First-principles data

According to r2SCAN meta-GGA, Pt2AgZn3 in P4/mmm, tetragonal has a n(Pt 5d) per atom summed over filled states of 9.3, a Pt 5d-band center vs. E_F (occupied states) of -3.63 eV, a n(Ag 4d) per atom summed over filled states of 9.9, an Ag 4d-band center vs. E_F (occupied states) of -5.52 eV, a n(Zn 3d) per atom summed over filled states of 10 and a Zn 3d-band center vs. E_F (occupied states) of -7.70 eV.